First-principles data

Pt2ZrGa in P63/mmc / r2SCAN / plasma frequency: 4.34 eV / RMS Fermi velocity: 4.80 ×10⁵ m/s / product of electrical resistivity ρ and carrier mean free path λ: 14.1 ×10⁻¹⁶ Ω m² / lowest Drude plasma frequency: 3.16 eV / Drude plasma energy (maximum over directions): 4.83 eV / resistivity × MFP along the best axis: 12.1 ×10⁻¹⁶ Ω m²
LaPd4Se2 in P42/mnm / r2SCAN / lanthanum electric field gradient (Vzz): 6.48 ×10²¹ V/m² / quadrupole asymmetry parameter for lanthanum: 0.21 / La quadrupolar coupling magnitude: 32.3 MHz / highest zero-field quadrupole resonance frequency of the La nuclei: 6.88 MHz / selenium electric field gradient (Vzz): -20.8 ×10²¹ V/m² / quadrupole asymmetry parameter for selenium: 0.21
Sc₃Ag₃Sb₄ in #220 / r2SCAN / scandium electric field gradient (Vzz): 0.28 ×10²¹ V/m² / quadrupole asymmetry parameter for scandium: 0.00 / Sc quadrupolar coupling magnitude: 1.50 MHz / highest zero-field quadrupole resonance frequency of the Sc nuclei: 0.321 MHz / silver electric field gradient (Vzz): -0.45 ×10²¹ V/m² / quadrupole asymmetry parameter for silver: 0.00
AgW₂O₂F₉ in #13 / r²SCAN+rVV10 / per-atom electron population of the occupied Ag(4d) states: 10 / band center ε_4d − E_VBM of occupied Ag states: -0.15 eV / per-atom electron population of the occupied W(5d) states: 2.9 / band center ε_5d − E_VBM of occupied W states: -5.08 eV / per-atom electron population of the occupied O(2p) states: 4.5 / band center ε_2p − E_VBM of occupied O states: -2.33 eV
HoPtSn in P-62m / r2SCAN / position of the reflectivity dip: 460 nm / reflectance at the dip: 40 %
Co3Te2Se2 in C2/m / r2SCAN / elastic tensor component C46: -6.9 GPa
Ho₅In₃ in #140 / r2SCAN / distance between nearest holmium atoms: 2.99 angstrom / distance between nearest indium atoms: 2.99 angstrom / shortest Ho–In bond length: 3.14 angstrom
FrNaIn₂Bi₂ in #164 / r²SCAN+rVV10 / DOS at the Fermi level (SOC included): 0.22 per eV per atom